DFT results

[RPBE//rev-vdW-DF2] the reaction H2O* + F* → HF* + OH* on Mo(111) (remark: a lower minimum lies just before the saddle): activation barrier from reactants adsorbed at infinite separation = 0.72 eV
[rev-vdW-DF2] reaction Ru(C2H5)Cp(CO)2* + O* → Ru(C2H5)(CO)2* + cyclo[CH(O)CHCHCHCH]* on Ru(10-15) (remark: this method missed its lab check; the saddle is only one stage's, and another may be higher; DFT didn't follow the whole path; the saddle is mainly another motion than the bond's breaking): activation barrier from reactants adsorbed at infinite separation = 1.82 eV